Simulation summary

With r2SCAN+rVV10, we obtain for the band of the symmetric N-H stretch of weakly hydrogen-bonded NH2 bonded to Si (one mode per cell) at the reacting site after the step N-H* + HfCp(NMe2)3 → N-Hf(C5H5)(NMe2)2* + HNMe2 on β-Si3N4(0001) with 6.0 NH2/nm² and 6.0 NH/nm² (supercell cross-section 1.5 nm²) (remark: such values missed their lab check in r2SCAN+rVV10; the product may have lower forms; rough for a hydrogen-bonded group) a Morse-corrected vibrational frequency of 3331 1/cm.

Calculations on the band of the O-H stretch of weakly hydrogen-bonded OH bonded to Si (2 modes per cell) at the reacting site before the step O-H* + SiPh(OMe)3 → O-SiPh(OMe)2* + MeOH on α-cristobalite SiO2(101) slab bearing 4.9 single silanols (≡Si-OH) per square nanometer of surface (supercell cross-section 1.6 nm²) with r2SCAN+rVV10 (remark: such values missed their lab check in r2SCAN+rVV10; rough for a hydrogen-bonded group) yield a Morse-corrected vibrational frequency of 3499 1/cm.

With r2SCAN+rVV10, we obtain for the band of the free O-H stretch of hydrogen-bonded OH2 bonded to Zr (3 modes per cell) on hydroxylated m-ZrO2(-111) surface (coverages in nm⁻²: terminal OH 2.3, bridging OH 2.3, H2O 2.3) (supercell cross-section 1.3 nm²) (remark: such values missed their lab check in r2SCAN+rVV10; rough for a hydrogen-bonded group) a Morse-corrected vibrational frequency of 3531 1/cm.

With r2SCAN+rVV10, we obtain for the band of the O-H stretch of hydrogen-bonded OH bonded to two Hf (the higher in wavenumber of 2 such; one mode per cell) at the reacting site after the step O-H* + SiMe3(NMe2) → O-SiMe3* + HNMe2 on hydroxylated monoclinic HfO2(001), with 7.6 bridging OH per nm² (1.1 nm² cell) (remark: such values missed their lab check in r2SCAN+rVV10; the product may have lower forms; rough for a hydrogen-bonded group) a Morse-corrected vibrational frequency of 3086 1/cm.